DFT results

formula; functional; remark; lowest plasmon energy ħω_p (highest-conductivity or averaged polarization) [eV]
koutekite (Cu5As2); r2SCAN+rVV10, for the best-conducting or the mean polarisation; above a zero of ε1 at 1.57 eV that is too damped to count; 16.95